Simulation summary

formula & system & method & remark & Al-O Wiberg bond order (bond to the leaving group) & intrinsic atomic orbital charge on the central Al [e] & intrinsic atomic orbital charge on the leaving O [e] & Al-F Wiberg bond order (new bond) \\
\hline
first intermediate in the aqueous cleavage of the Al-O bond of [Al(OH)3-OSi(OH)3]⁻ (a cluster model of a silicate of Al) by HF2⁻ & 3 further explicit waters, etchant at 1 mol/L, a path on which the metal first binds the new group; at this point: with the bond whole and a new group other than water on the metal & ωB97M-V/SMD//B3LYP-D4 & continuum solvation is poor at so high a charge & 0.58 & 1.56 & -1.07 & 0.55 \\